the reaction H2* → 2 H* on Mo(110)
functional: optB88-vdW//rev-vdW-DF2
remark: the same calculation in rev-vdW-DF2 missed its lab check; it probably has a faster way to split
activation energy from the adsorbed reactant: 0.09 eV
ETS relative to the gas-phase reactant: -0.27 eV

CCCC* → 2 C2* on Ru(10-15)
functional: RPBE//rev-vdW-DF2
activation energy from the adsorbed reactant: 0.53 eV